DFT results

crystal & space group & case & functional & calculated band gap [eV] \\
\hline
Li2MgI4 & Cmmm & on the lattice of Li2CdI4 & HISS+SOC & 4.4 \\
Sc$_{2}$AgAl & #63 & on the lattice of Sc2AgZn & HISS & 0.0 \\